When strontium at the gallium position in monoclinic gallium(III) oxide (charge +1, spin 1, on the Ga site with 6 O at a mean 2.00 Å, about Cs symmetry, nucleus: Ga with 4 O at 1.82 to 1.87 Å, 2.9 Å from the atom with the most spin, mean of 2 alike) is calculated with hybrid DFT (HSE06) (remark: a lower, rearranged state exists), the quadrupole coupling eQVzz/h of ⁶⁹Ga is 12.7 MHz, the field-gradient asymmetry η is 0.59, the net spin on the atom (in its Voronoi cell) is -0.006 electrons, the net s spin on the atom (in its PAW sphere) is -0.002 electrons and the net p spin on the atom (in its PAW sphere) is -0.004 electrons.
We ran r2SCAN on HSE06 geometries on Al on Ga's site next to Mn on Ga's site in wurtzite GaN [P63mc] (charge +1, spin 3/2, about C1 symmetry, nucleus: Ga with 4 N at 1.93 to 2.00 Å, 3.19 Å from the atom with the most spin) and found that its quadrupole coupling eQVzz/h of ⁶⁹Ga is 15.8 MHz and its net spin on the atom (in its Voronoi cell) is 0.011 electrons.
When gallium at the aluminum position neighboring silicon at the aluminum position in θ-aluminum oxide [C2/m, #12] (charge 0, spin 1/2, on the Al site with 4 O at a mean 1.77 Å and the Al site with 4 O at a mean 1.77 Å, about C1 symmetry, nucleus: Ga with 4 O at 1.84 to 1.95 Å, part of the defect, 2.56 Å from the atom with the most spin) is calculated with hybrid DFT (HSE06) (remark: this charge is never the stable one), the quadrupole coupling eQVzz/h of ⁶⁹Ga is 27.3 MHz, the field-gradient asymmetry η is 0.13, the net spin on the atom (in its Voronoi cell) is 0.243 electrons, the net s spin on the atom (in its PAW sphere) is 0.082 electrons, the net p spin on the atom (in its PAW sphere) is 0.060 electrons and the net d spin on the atom (in its PAW sphere) is 0.023 electrons.